Simulation summary

LDA run on Ba1 Ga1 Pd2 (R-3m, no. 166), (0001) in-plane biaxial strain of -0.5% finished: near-Fermi-level density of states (DOS, window half-width ≈ 0.2 eV) = 0.469 states/eV per atom, mean carrier speed at the Fermi energy = 5.211 10⁵ m/s
HSE06 run on C1 In1 Ti2 (R3m, no. 160) finished: near-Fermi-level density of states (DOS, window half-width ≈ 0.2 eV) = 0.228 states/eV per atom, mean carrier speed at the Fermi energy = 5.958 10⁵ m/s
vdW-DF2 run on Al4 Cu1 Ge2 Sc1 (R-3m, no. 166), under +2.4% shear between [0001] and [11-20] finished: near-Fermi-level density of states (DOS, window half-width ≈ 0.2 eV) = 0.210 states/eV per atom
r²SCAN run on Co1 Cu3 Sc4 (P4/mmm, no. 123), (001) in-plane biaxial strain of -3.6% finished: near-Fermi-level density of states (DOS, window half-width ≈ 0.2 eV) = 0.633 states/eV per atom, spin polarization around the Fermi energy = -0.08 %, mL (most magnetic element) = 0.030 Bohr magnetons, ⟨σ∥⟩ (tension positive) = -4.872 GPa